compound, symmetry, case, theory, remark, result, lab value
Sb4Te5Se, "P1, triclinic", "neutral selenium on the antimony site (Se_Sb) (site 2 of 4), 30-site supercell", PBE+D3(BJ), doubtful, total spin magnetic moment of the cell 0.496 μ_B; maximum site-projected spin moment 0.091 μ_B, -
L10 AuAg, P4/mmm, -, DFT-PBE, -, D(E) averaged from about 0.2 eV below to about 0.2 eV above EF 0.296 states/eV per atom; mean Fermi speed 12.25 10⁵ m/s, -
NiPtCoMn, -, "(110)-oriented film, approximately 8 Å thick, indexed in the unit cell of the ordered structure", AM05, -, work function φ 4.70 eV, -
YCI, C2/m, "sheet, 1 layer", r²SCAN+rVV10, -, D(E) averaged from about 0.2 eV below to about 0.2 eV above EF 0.297 states/eV per atom, -
Al2GaInN4(11-20) slab, "P3m1, trigonal", 8.1 Å slab, MACE-MPA-0 (machine-learned potential), -, surface energy per unit area 1.47 J/m^2, -
Ga2Sc2YN5, "R-3m, rhombohedral", "neutral nitrogen monovacancy (V_N) (next to 3 Ga and 3 Sc), 30-atom supercell, referenced to the pure elements", DFT (r2SCAN), -, formation energy E_f 3.14 eV, -
niobium metal, "Im-3m, cubic", "zirconium on a lattice site (Zr_Nb), site fraction 1/32", DFT-PBE, -, D(E) averaged from about 0.4 eV below to about 0.4 eV above EF 1.421 states/eV per atom, -
Si3As4, P31c, "Ga substituting for Si (site 2 of 2), 1 in 12", DFT-PBEsol, -, calculated energy gap between occupied and unoccupied states 0.000 eV, -
Bi5SbTe8Se, -, sheet, DFT-PBEsol, -, E_form -0.18 eV per atom, -
Mo2W(0 1 0) slab, "Fmmm, orthorhombic", 4.4 Å slab, DFT-PBEsol, -, D(E) averaged from about 0.2 eV below to about 0.2 eV above EF 1.033 states/eV per atom, -
AlGaInN3(1 0 0) slab, "P2_1, monoclinic", 14.7 Å slab, DFT-PBEsol, -, ionization potential 5.59 eV, -
NbTaLi2O6, "R3, rhombohedral", "neutral lithium on the niobium site (Li_Nb), 40-atom supercell, referenced to the pure elements", DFT-PBE, doubtful: it includes the strain energy of another functional's geometry, formation energy E_f 11.71 eV, -
silver bismuth disulfide(11-20) slab, "R-3m, rhombohedral", 6.2 Å slab, PBEsol+D3(BJ), -, "calculated direct gap Eg,dir 0.699 eV", -
LiRbO(11-20) slab, "P6_3/mmc, hexagonal", 5.1 Å slab, HSE06@PBE, -, ionization potential 3.87 eV, -
Mo3VN4, "P6_3/mmc, hexagonal", -, DFT-PBEsol, -, D(E) averaged from about 0.4 eV below to about 0.4 eV above EF 0.482 states/eV per atom, -
diamond cubic silicon, -, -, GW (G₀W₀@PBE), -, calculated energy gap 1.07 eV, band gap 1.12 eV (diamond structure)